Computed values

Within HSE06@PBE, BaSrF4 (R-3m) is found to have a calculated bandgap energy of 8.5 eV.

The (110) surface of BaFe2S3 (Cmcm) (6.8 Å film) was studied in PBE (remark: doubtful), where its density of states within about 0.2 eV of the Fermi energy equals 0.791 states/eV per atom.

Within PET-MAD-S 1.6 (machine-learned potential), substitutional In on the Ge site (next to 5 Ge and 5 W) in orthorhombic WGeSi (Amm2) (site fraction 1/8) is found to have a substitution energy E$_{sub}$ of 1.1 eV.

Within PBEsol+D3(BJ), an isolated sheet of trigonal SiSSe (P3m1) (2 ML) (remark: doubtful) is found to have a VBM depth below vacuum of 6.0 eV.

the monoclinic SnGeO$_{4}$ (010) surface (P2$_{1}$/c) (thickness t = 9.3 Å) was studied in PBEsol, where its surface energy σ equals 1.2 J m⁻².

The (0001) surface of heazlewoodite (Ni$_{3}$S$_{2}$) (thickness t = 14.0 Å) was studied in r2SCAN+rVV10, where its workfunction equals 5.4 eV.

Au substituting for Co (next to 2 Co, 2 Pt and 6 Si) in Co2PtPdSi4 (Pm) (1 in 8) was studied in r2SCAN, where its density of states within about 0.4 eV of the Fermi energy equals 0.242 states/eV per atom.

A (110)-oriented film of NaBi (approximately 12 Å thick, {100} in cubic notation, with silver replacing the outermost sodium) was studied in PBE+rVV10L, where its workfunction equals 4.5 eV.